First-principles data

At the HSE level, the (11-20) surface of In3AlN3P (space group P3m1) (8.9 Å film) shows a calculated energy gap of 0.8 eV.
According to HSE, the (001) surface of ScTe2 (space group Immm) (13.5 Å film) has a calculated energy gap of 0.0 eV.
According to SCAN, GaAlBP3 (space group No. 1) has a calculated energy gap of 1.2 eV.
According to HSE, a (11-20)-oriented surface of KZnSb (space group No. 194) (4.5 Å thick film) has a calculated energy gap of 1.9 eV.